Simulation summary

With DFT-PBEsol, we obtain for Sb_{Si} (next to 4 Ni, 2 Rh and 4 Si) in RhNiSi2 (rhodium nickel silicide) (P4mm) (1 of 16 replaced) a near-Fermi-level density of states (DOS, window half-width ≈ 0.4 eV) of 0.338 states/eV per atom.